Calculated properties

formula	symmetry	case	functional	result
KBaSnNbO6	P4/nmm	-	DFT-r2SCAN	magnetization M 0.00 μ_B/atom
Co2BeAl	Fm-3m	-	DFT-PBEsol	ΔH_f -0.43 eV atom⁻¹
NaHg2AlTe4	I-42m	-	r²SCAN+rVV10	ΔH_f -0.46 eV atom⁻¹
LaTa2O6	R32	neutral Vac_O	DFT-r2SCAN	total magnetic moment change ΔM upon vacancy formation 0.00 μ_B
Sc3Ti5SbO16	C2/m	spin-unpolarized	DFT-r2SCAN	ΔH_f -3.25 eV atom⁻¹
Mn13(As3O6)4(OH)14	P-1	-	r²SCAN+U+rVV10	ΔH_f -1.52 eV atom⁻¹
Hf15Ti4C16As4	R-3m	-	r²SCAN+rVV10	ΔH_f -1.06 eV atom⁻¹
P4O6	Cmcm	(221) slab	DFT-r2SCAN	surface energy 0.02 J/m²